Computed values

amorphous 5:1:3 indium-gallium-zinc oxide, O atom (bonded to 4 In; 2.93 Å from the defect) at an O vacancy (charge 0; the missing O was bonded to 2 In, 1 Ga and 1 Zn; nearest metals Ga at 1.7 Å, Zn at 1.7 Å, In at 2.5 Å, In at 3.0 Å and Ga at 3.5 Å) / DFT (r2SCAN) (remark: such values missed their lab check; a learned potential made the glass) / quadrupole coupling C_Q of ¹⁷O 1.94 MHz / field-gradient asymmetry η 0.68
freestanding ZrO2 membrane with (111) faces and 5 cation layers, derived from the polar oIII polymorph (Pca2_1), bulk P along [001], NH3 surface density of 3 per 46 Å² on each of the two faces / r²SCAN+rVV10 (remark: not checked against measurements) / spacing between cation layers 1 and 2 (counted from the polarization's positive face) 2.889 Å / spacing between cation layers 2 and 3 (counted from the polarization's positive face) 2.996 Å / spacing between cation layers 3 and 4 (counted from the polarization's positive face) 2.983 Å / spacing between cation layers 4 and 5 (counted from the polarization's positive face) 2.963 Å
initially bare AlN(10-10) with 2.2 N per nm² removed and 3 F put in place of each, lateral cell area of 0.93 nm² / r²SCAN+rVV10 (remark: from a provisional projection) / mean F-Al ICOHP (added F bonded to 1 Al) -7.80 eV / mean F-Al bond order ICOBI (added F bonded to 1 Al) 0.65
amorphous phase of InGaZnO4 (270 K/ps quench), 96 O atoms, melt-quench model no. 3, without defects / HSE06 on r²SCAN geometries (remark: such values missed their lab check; a learned potential made the glass) / mean size of the quadrupole coupling C_Q of ¹⁷O (over all) 3.98 MHz / mean size of the quadrupole coupling C_Q of ¹⁷O (over the 48 bonded to 3 metals) 5.16 MHz / mean size of the quadrupole coupling C_Q of ¹⁷O (over the 47 bonded to 4 metals) 2.70 MHz
e + IF2 → F + IF+ + 2e (dissociative ionization, gas phase) / r²SCAN-D4//ωB97X-D3(BJ) (remark: not checked against measurements) / thermochemical threshold energy at 0 K 12.73 eV
quartz (silicon(IV) oxide) [P3221], carbon-for-silicon substitution adjacent to a nitrogen-for-oxygen substitution, charge 0, spin 1/2, about C1 symmetry, nucleus: N with 1 C at 1.43 Å and 1 Si at 1.74 Å, part of the defect and with the most spin / PBEsol on HSE06 geometries / isotropic ¹⁴N hyperfine coupling a 22.1 MHz / axial ¹⁴N hyperfine coupling b (A∥ = a + 2b) 37.7 MHz / quadrupole coupling eQVzz/h of ¹⁴N -5.28 MHz / net spin on the atom (in its Voronoi cell) 0.785 electrons
the Σ5 (201) twin boundary in B20 CoSi / DFT (r2SCAN) (remark: not checked against measurements; r2SCAN probably overstates its magnetism) / work of separation 3.29 J/m²
C [Fd-3m], interstitial W, in the lowest form on its migration path / DFT (PBEsol) (remark: a rival form or path lies close; the same calculation in r2SCAN missed its lab check) / relaxation volume (charge 0) 23.4 Å³
Si0.5Ge0.5(100)-(2×1), with one H on each dimer atom, etch step (*Ge)2(*SiH)GeH + HF(g) → (*Ge)2GeHF + *SiH2 (HF breaking the Ge-Si dimer bond), lateral cell area of 1.22 nm² / r²SCAN+rVV10 (remark: not checked against measurements; one random arrangement of the alloy) / adsorption energy before reaction (negative if bound) -0.17 eV / reaction energy (from the separated reactants to the product) -0.50 eV
an isolated pair of neutral Ba and Lu atoms, lowest electronic state found, spin-unrestricted / scalar-relativistic r²SCAN / net number of unpaired spins (1.8 Å apart) 3 / net number of unpaired spins (2 Å apart) 3 / net number of unpaired spins (2.2 Å apart) 3 / net number of unpaired spins (2.4 Å apart) 3 / net number of unpaired spins (2.6 Å apart) 3 / net number of unpaired spins (2.8 Å apart) 3
breaking of the Ge-Ge bond by HF in aqueous solution (SiGe modeled as the cluster GeH(GeH3)(SiH3)-GeH3), 3 additional explicit water molecules, 1 M etchant, direct pathway without adduct formation / r²SCAN-D4/SMD//B3LYP-D4 (remark: this method missed its lab check) / Gibbs energy of the reactant complex relative to the separated reactants (25 °C) 26.5 kJ/mol / Gibbs energy of the transition state relative to the separated reactants (Ge-F forms, Ge-Ge breaks and 4 H transfers, 25 °C) 162.1 kJ/mol / Gibbs energy of the product complex relative to the separated reactants (25 °C) 48.2 kJ/mol
the reaction NH2N* → NHN* + H* on Rh(111) / r²SCAN+rVV10//rev-vdW-DF2 (remark: the same calculation in rev-vdW-DF2 missed its lab check; the slab's lower magnetic state isn't used) / activation barrier from the adsorbed reactant 1.23 eV
the reaction Ta((CH3)3CN)(N(CH3)2)3(NH)* → Ta((CH3)3CN)(N(CH3)2)3* + NH* on N-terminated ε-TaN(10-11) / harmonic transition-state theory on r²SCAN+rVV10//rev-vdW-DF2 (remark: the same calculation in rev-vdW-DF2 missed its lab check on barriers; the saddle has no imaginary mode on a rigid slab; the barrier may be too low, as DFT didn't follow the whole path) / log10 of the forward rate constant in s⁻¹ (200 °C) 9.5 / log10 of the forward rate constant in s⁻¹ (300 °C) 9.9 / log10 of the forward rate constant in s⁻¹ (400 °C) 10.2 / log10 of the backward rate constant in s⁻¹ (300 °C, per site at unit coverages) 5.5
gas-phase protolysis CuCl + (CH3)3CNH2 → Cu((CH3)3CNH) + HCl / collision-limit rate theory on ωB97M-V//ωB97X-D3(BJ) (remark: this method missed its lab check on rates; no saddle was found, and the real rate may be far lower; the pair may be trapped as a complex) / log10 of an upper bound on the rate constant in cm³ molecule⁻¹ s⁻¹ (100 °C, high-pressure limit) -29.3 / log10 of an upper bound on the rate constant in cm³ molecule⁻¹ s⁻¹ (200 °C, high-pressure limit) -25.1 / log10 of an upper bound on the rate constant in cm³ molecule⁻¹ s⁻¹ (300 °C, high-pressure limit) -22.4 / log10 of an upper bound on the rate constant in cm³ molecule⁻¹ s⁻¹ (400 °C, high-pressure limit) -20.4
monoclinic HfO2 [P21/c], interstitial Co, charge 0, spin 1/2, about C1 symmetry, nucleus: Co with 4 O at 1.92 to 2.16 Å and 5 Hf at 2.60 to 2.75 Å, part of the defect and with the most spin / hybrid DFT (HSE06) (remark: transition-metal guests' couplings missed their lab check; the orbital term is left out, and may be large) / isotropic ⁵⁹Co hyperfine coupling a -470 MHz / axial ⁵⁹Co hyperfine coupling b (A∥ = a + 2b) 70.1 MHz
Ru(10-11) with adsorbed CH3C(O)O / r²SCAN+rVV10//rev-vdW-DF2 (remark: the same calculation in rev-vdW-DF2 missed its lab check) / formation energy (against CH4(g), H2O(g) and H2(g)) 0.94 eV
aqueous conversion of [Nb(C4H4O6)(OH)3(H2O)] (distorted octahedral, singlet, ligand bound by 1 alcohol O and 1 carboxyl O, protonated at alcohol O and carboxyl O) to [NbO(C4H5O6)(OH)2(H2O)] (octahedral, singlet, ligand bound by 1 alcohol O and 1 carboxyl O, protonated at alcohol O and carboxyl O ×2), balanced by liquid water; ligand, in any protonation state: L-tartrate / LC-ωPBE-D3(BJ)/SMD//B3LYP-D4 with no outer waters (remark: not checked against measurements) / standard Gibbs energy change at 25 °C 15.8 kJ/mol
AsGaIn≡As• defect near the interface of Al2O3 on As-ended In0.5Ga0.5As(001), 1.3 Å into the In0.5Ga0.5As from interface 1, the upper As-terminated (001) face of In0.5Ga0.5As against Al2O3, total charge 0, reaction: As-H + HF → As-F + H2 / RPBE (remark: one path at one site in one model; an end point may not be fully relaxed; more than one step, with one saddle converged; the path dips below its start; not checked against measurements) / forward barrier 1.13 eV
BaTiO3(001) thin-film capacitor (polar tetragonal P4mm phase) with Co-terminated CoAl(001) electrodes at zero bias (short circuit), abrupt interfaces, CsCl-type CoAl strained to match a single-domain, TiO2-terminated film of 17 cation planes / r²SCAN+rVV10 (remark: not checked against measurements; carriers spilled into the film in r2SCAN+rVV10, so barriers and fields reflect a pinned band edge, not the interface) / out-of-plane electric field in the film (negative if it opposes the polarization) -1.8 MV/cm
In-doped rocksalt Al0.75Sc0.25N with 4.17% of the cation sites substituted, σ = 0, single SQS configuration, Al34Sc12In2N48 / r²SCAN+rVV10 (remark: not checked against measurements) / lattice constant a 4.200 Å
Cl on O's site in amorphous In-Ga oxide (In:Ga = 3:1), mean over sites / hybrid DFT (HSE06) (remark: a learned potential made the glass; not checked against measurements; the sites that gave a value needn't be typical) / reaction energy of filling the O vacancy (negative if favourable) (from ½Cl2, charge 0 when empty and +1 when filled, Fermi level at the conduction band minimum) -1.64 eV
amorphous 10:1:1 indium-gallium-zinc oxide, O atom (bonded to 4 In; 3.87 Å from the defect) at an O vacancy (charge 0; the missing O was bonded to 2 In and 1 Ga; nearest metals In at 1.7 Å, In at 1.8 Å, Ga at 2.2 Å, In at 3.6 Å and Zn at 3.8 Å) / HSE06 on r²SCAN geometries (remark: such values missed their lab check; a learned potential made the glass; it may ionize in a larger cell) / quadrupole coupling C_Q of ¹⁷O 1.53 MHz
bare Si(001)-2×1 surface, reaction GeH2(g) → GeH2* (addition to dangling bonds; the Ge atom bridges the two sites) at the two atoms of one dimer (bare Si and bare Si), 2.36 nm² slab cell / r²SCAN+rVV10 / zero-point correction to the reaction energy (from the separated reactants to the product) 0.15 eV
dissociation of GeOCl2 into GeOCl and Cl in the gas phase / r²SCAN-D4//ωB97X-D3(BJ) (remark: not checked against measurements) / bond dissociation energy at 0 K 3.27 eV